DFT results

When Ba4Sb2O9 (space group P63/m) is calculated with r²SCAN, the total magnetic moment per atom is 0.00 Bohr magnetons per atom.